Simulation summary

Crystal, Symmetry, Theory, Mean distance from Ba to its 5 nearest neighbours [Å]
BaCaZnN2, Cmcm, DFT-PBE, 2.784